When the carbon–neon neutral-atom pair in isolation (collision treated classically, repulsive wall only, lowest state found, as a function of relative translational energy) is calculated with scalar-relativistic MP2 (remark: not checked against measurements), the σm at 100 eV is 1.35 Å², the σm at 300 eV is 0.719 Å², the σm at 1000 eV is 0.288 Å² and the σm at 3000 eV is 0.0954 Å².